1. Ra2AsI (R-3m): r2SCAN formation energy -1.69 eV/atom
2. orthorhombic Au1 La1 O3 (Ama2, no. 40): HSE06 formation energy -1.91 eV/atom
3. rhombohedral Mg2 Se3 Te1 Zn2 (R3m, no. 160): WC (remark: doubtful: it includes the strain energy of another functional's geometry) formation energy -0.86 eV/atom
4. Nb4C2SiSn (P-6m2): PET-OMAD-S (machine-learned potential) formation energy -0.58 eV/atom
5. BaLuIn2 (P4/mmm): OFR2 (remark: doubtful: it includes the strain energy of another functional's geometry) formation energy -0.47 eV/atom
6. SnPbSi2O8 (P2/m): r2SCAN formation energy -1.96 eV/atom
7. tetragonal Ni2 Si3 V1 (P-4m2, no. 115): PBEsol formation energy -0.41 eV/atom
8. Ag3SbS2Se2 (C2): PBEsol formation energy -0.08 eV/atom
9. CuIn3P2Se2 (P-4m2): LDA formation energy -0.32 eV/atom
10. CaSn2As (P4/mmm): r2SCAN formation energy -0.39 eV/atom
11. cubic Ba1 Pd1 Y3 (Pm-3m, no. 221): SCAN+rVV10 formation energy -0.28 eV/atom
12. orthorhombic Ba1 Bi2 Pd1 (Cmcm, no. 63): r2SCAN formation energy -0.76 eV/atom